TASK run on CH2ClI [Pna21, #33] finished: harmonic mean of the directional hole effective masses = 3.101 mₑ
DFT (PBEsol) run on Ac2La4O8IBr [I4/mmm, #139] finished: harmonic mean of the directional hole effective masses = 1.651 mₑ
mBJ run on Bi2Si2O7 [C2/m, #12], ε_biax = +1% in the (001) plane, all other strains zero finished: harmonic mean of the directional hole effective masses = 1.042 mₑ
WC run on InGaS3 [P61, #169], ε_[0001] = -3%, uniaxial finished: harmonic mean of the directional hole effective masses = 1.631 mₑ
HSE06+D3(BJ) run on C4H10Br2CuN10 [P-1, #2], at 4 GPa finished: harmonic mean of the directional hole effective masses = 2.092 mₑ, maximum local spin moment = 0.670 μ_B
DFT (PBEsol) run on CuZnGaSe3 [Cc, #9] (remark: doubtful: the gap is so narrow that the bands may be inverted) finished: harmonic mean of the directional hole effective masses = 0.096 mₑ
r2SCAN meta-GGA run on 21H-SiC, ε_biax = +2% in the (0001) plane, all other strains zero finished: harmonic mean of the directional hole effective masses = 0.548 mₑ, E_strain = 15.55 meV per atom, half-trace of the in-plane stress tensor (compression negative) = 11.54 GPa [lab value: unstrained SiC (α, hexagonal, P63mc): hole mass 1 m_e]
DFT-LDA run on LaCuOTe [P4/nmm, #129] finished: harmonic mean of the directional hole effective masses = 0.411 mₑ